At the r2SCAN level, NaLa2Pd3 (Cmcm) shows a magnetic moment of 0.00 μ_B/atom.
According to r2SCAN, Hf₅Y₄N₁₀ (C2/m, no. 12) has a mass density of 9.03 g/cc, a decomposition energy (negative if stable) of 19 meV per atom, an E_coh of 7.02 eV/atom and a DOS at the Fermi level of 0.17 per eV per atom.
At the r²SCAN+U level, KNaBaCu4O8 (Pmmn) shows a ΔEf of -1.24 eV/atom.
At the HSE06 level, Be₂Zn₂Se₃S (Pmn2₁, no. 31) shows a calculated energy gap of 3.67 eV.